Computed values

When a (100) surface slab of In2Te (around 9 angstroms thick, outermost indium swapped out for gold) is calculated with r2SCAN, the electron work function is 4.9 eV.

We ran optB86b-vdW on SiGe2N4 in P21/m, #11 and found that its computed Eg is 2.9 eV.

When neutral antisite germanium on the tellurium sublattice in PdGeTe in P213, #198 (24 atoms per supercell) is calculated with MS-PBEl, the electronic density of states near the Fermi level (within about 0.4 eV) is 0.362 states/eV per atom.

When the (100) facet of AgIn in P21/m, #11 (9.7 Å thick) is calculated with LDA (remark: doubtful), the electronic density of states near the Fermi level (within about 0.2 eV) is 0.340 states/eV per atom.

When CsLiSeO4 in F-43m, #216 is calculated with r²SCAN+D3(BJ)-ATM, the volume is 19 Å³/atom.

When the (110) facet of Ni3Fe in P4/mmm, #123 (7.0 Å thick) is calculated with HSE12s (remark: doubtful: it includes the strain energy of another functional's geometry), the γ_surf is 0.7 J/m^2.

When ZrTa2Ir9 in P4/mmm is calculated with r²SCAN+SOC, the electronic density of states near the Fermi level (within about 0.4 eV) is 0.457 states/eV per atom.

We ran r2SCAN on phosphorus on the selenium site (site 3 of 3) in Y6AuSe5 in C2/m, #12 (with 6.67% phosphorus) and found that its electronic density of states near the Fermi level (within about 0.4 eV) is 0.368 states/eV per atom.